Ta2ZrNbSi3Ge (Pm), (2+2) SL by PBEsol → density of electronic states g(E) within roughly 0.4 eV on either side of the Fermi level 0.507 states/eV per atom
In2GaSb3 (P3m1) by PBE → density of electronic states g(E) within roughly 0.4 eV on either side of the Fermi level 0.062 states/eV per atom
WMoP2Sb2 (Cm) by rSCAN → density of electronic states g(E) within roughly 0.4 eV on either side of the Fermi level 0.416 states/eV per atom
WAs (P63mc) by LDA → density of electronic states g(E) within roughly 0.4 eV on either side of the Fermi level 0.951 states/eV per atom